[MS-PBEl] CsKHfF₆ (P312): formation enthalpy = -3.39 eV per atom
[HSE06] Al2Ga2GeSb2Te (C2): formation enthalpy = -0.26 eV per atom
[PBEsol+D3(BJ)] chalcopyrite GaAlAs₂ (I4̄2d) (remark: doubtful: it includes the strain energy of another functional's geometry): formation enthalpy = -0.31 eV per atom
[r²SCAN+SOC] BaPt₂Al₂ (I4/mmm): formation enthalpy = -0.97 eV per atom
[PET-OMAD-S (machine-learned potential)] Pb₄CGe₃ (Amm2): formation enthalpy = 0.45 eV per atom
[PET-OMat-S (machine-learned potential)] LiYTe₂ (P3m1): formation enthalpy = -1.31 eV per atom
[optB88-vdW] NiPt₃Al₈ (Pm3̄m): formation enthalpy = -0.84 eV per atom
[r2SCAN] Cd₄SSe₂Te (P4mm): formation enthalpy = -0.58 eV per atom